Computed values

ZrSn2GeSi2N8 in Pm by LDA -> E<sub>form</sub> -0.78 eV per atom